Relaxed structures from a DFT study of the recoil ejection of Zn from the surface of a rearranged form of amorphous InGaZnO4 with OH, then modified (OH replaced by Br: 3.4 per nm²)

They can include metastable forms, forms that only their symmetry keeps from distorting, and reference structures, such as a clean host or a free molecule. Many lattices were held, and may come from another functional. Learned potentials proposed many of the starting structures, and made any amorphous part.

A slab (4 Br, 12 Ga, 10 H, 12 In, 51 O and 12 Zn atoms), relaxed in r2SCAN with the first 49 atoms held:
101
Lattice="10.829 0 0 0.3179 10.7511 0 0 0 26" pbc="T T F"
H 6.159 1.301 2.038
H 9.985 6.903 2
O 6.706 1.677 2.732
H 1.831 8.44 2.737
O 10.09 6.826 2.95
O 8.868 9.608 3.05
H 6.772 5.285 3.134
O 2.513 8.651 3.381
H 3.297 10.146 3.561
Zn 3.717 7.121 3.902
Zn 6.086 3.032 4.03
O 6.423 4.947 3.963
O 2.601 5.678 4.016
In 7.698 0.346 4.124
Zn 0.766 6.134 4.088
Ga 9.493 8.29 4.071
O 3.888 10.652 4.162
O 5.386 7.717 4.442
O 4.489 2.702 5.114
O 0.259 7.92 5.051
O 1.716 3.176 5.243
Zn 1.709 9.127 5.236
Ga 4.83 9.322 5.173
O 7.258 2.042 5.269
In 2.622 1.39 5.402
H 9.552 5.044 5.396
O 10.501 5.272 5.447
O 6.345 10.305 5.376
O 8.415 7.617 5.45
In 3.377 4.463 5.578
In 6.727 6.307 5.645
O 9.246 10.389 5.787
O 0.994 0.127 5.881
O 3.435 8.629 6.243
In 5.629 1.426 6.6
O 8.09 4.944 6.619
O 4.987 5.459 6.582
Ga 10.218 0.599 6.681
O 9.913 2.411 6.734
Zn 8.079 2.971 6.749
In 10.23 7.105 6.838
In 7.68 9.351 6.783
In 0.573 3.853 6.89
O 3.678 0.929 7.12
O 2.184 5.177 7.183
Zn 4.381 7.154 7.381
O 6.287 7.765 7.385
O 6.467 2.804 7.964
Zn 2.419 8.977 7.968
O 0.544 8.519 7.912
O 6.574 0.073 7.968
O 1.559 2.373 8.236
O 10.401 5.53 8.216
Zn 5.652 4.574 8.298
Ga 8.669 4.971 8.447
O 8.744 8.324 8.479
O 10.011 0.361 8.551
Ga 2.933 1.216 8.871
O 3.288 7.329 8.906
Ga 7.087 7.557 9.107
Ga 10.233 9.356 9.116
O 8.924 3.282 9.19
O 7.162 5.721 9.217
In 2.276 5.439 9.293
O 3.016 10.14 9.334
In 6.554 1.264 9.592
In 10.791 2.185 9.578
O 4.241 4.619 9.658
O 4.452 1.677 9.899
O 5.982 8.52 10.216
Zn 4.086 8.585 10.174
O 1.048 4.072 10.599
O 1.585 1.307 10.719
Ga 4.784 3.288 10.775
O 1.225 6.654 10.787
O 10.751 9.623 10.897
O 6.621 2.933 11.01
Ga 8.406 3.386 10.999
O 7.825 10.739 10.954
Zn 1.878 10.196 11.054
H 1.79 7.302 11.269
O 9.133 5.01 11.413
O 9.704 2.148 11.496
O 8.252 7.917 11.6
Ga 6.975 9.25 11.617
O 2.837 8.644 11.725
Zn 9.213 0.354 11.807
Ga 0.198 5.389 11.771
In 1.707 2.694 12.237
O 3.791 3.356 12.345
Zn 10.168 8.428 12.299
Ga 8.442 6.328 12.534
H 3.306 8.772 12.565
O 10.235 6.673 12.998
H 4.226 2.944 13.105
O 0.932 4.38 13.215
Br 5.603 9.649 13.425
Br 6.717 5.557 13.807
Br 9.616 10.112 14.004
Br 1.911 0.973 14.095
H 0.549 4.451 14.096
